Calculated properties

According to DFT (r2SCAN), the neutral tin vacancy (next to 2 Ge and 2 Si) in Sn3Ge4Si5 in Cm (24-atom cell, from the pure elements) has a ΔEf of 1.74 eV. At the DFT (PBEsol) level, the neutral manganese vacancy in LaMn2Rh3 in P6/mmm (36-atom cell, from the pure elements) shows a ΔEf of 1.08 eV. At the DFT (r2SCAN) level, neutral oxygen in an interstitial position in Ba3Ru4Ga4 in I-42m (33-atom cell, from the pure elements) shows a ΔEf of -2.76 eV. At the r²SCAN+D3(BJ) level, a neutral silicon-on-hafnium antisite defect in Hf2Mo3Si in P63/mmc (36-atom cell, from the pure elements) shows a ΔEf of 1.61 eV. According to BEEF-vdW, a neutral Ni vacancy in MgNiSi in I4/mmm (30-atom cell, from the pure elements) (remark: doubtful: it includes the strain energy of another functional's geometry) has a ΔEf of 1.24 eV. At the r²SCAN+D3(BJ)-ATM level, a neutral tantalum-on-niobium antisite defect in ordered Ta0.5Nb0.5W3 in Cmmm (32-atom cell, from the pure elements) shows a ΔEf of -0.14 eV. According to DFT-LDA, a neutral Sc interstitial in ScGaAlN3 in Cmc21 (24-atom cell, from the pure elements) (remark: doubtful: it includes the strain energy of another functional's geometry) has a ΔEf of 3.30 eV. At the hybrid DFT (HSE06) level, a neutral iodine-on-tellurium antisite defect in Sr4GeTeI2 in P2/m (32-atom cell, from the pure elements) (remark: doubtful: it includes the strain energy of another functional's geometry) shows a ΔEf of 1.32 eV. According to TM, neutral nitrogen in an interstitial position in Mg9In2Al in P4/mmm (48-atom cell, from the pure elements) (remark: doubtful: it includes the strain energy of another functional's geometry) has a ΔEf of -0.71 eV. At the rev-vdW-DF2 level, the neutral iridium vacancy (site 2 of 2) in Ir2Ni in Pnma (24-atom cell, Ir-rich) (remark: doubtful: it includes the strain energy of another functional's geometry) shows a ΔEf of 1.55 eV. According to hybrid DFT (HSE06), a neutral tin-on-silicon antisite defect (next to 4 Ge) in SnSi7C2Ge6 in Imm2 (32-atom cell, from the pure elements) (remark: doubtful: it includes the strain energy of another functional's geometry) has a ΔEf of 1.37 eV. At the hybrid DFT (HSE06) level, a neutral gold-on-silver antisite defect in Au3Ag3Al2 in P-62m (24-atom cell, from the pure elements) (remark: doubtful: it includes the strain energy of another functional's geometry) shows a ΔEf of 0.01 eV. According to r²SCAN+D3(BJ), the neutral oxygen vacancy (site 4 of 8) in Mg3Sn5O8 in Pm (32-atom cell, from the pure elements) has a ΔEf of 4.54 eV. At the AM05 level, a neutral sulfur-on-mercury antisite defect in HgZn2S2Te in P3m1 (24-atom cell, from the pure elements) (remark: doubtful: it includes the strain energy of another functional's geometry) shows a ΔEf of 2.25 eV. According to DFT (r2SCAN), a neutral Te vacancy in BaAg3Te3 in R-3 (28-atom cell, from the pure elements) has a ΔEf of 0.70 eV. At the r²SCAN+rVV10 level, a neutral boron-on-cobalt antisite defect in La2Rh3Co2B4 in Fmmm (33-atom cell, from the pure elements) shows a ΔEf of 1.57 eV.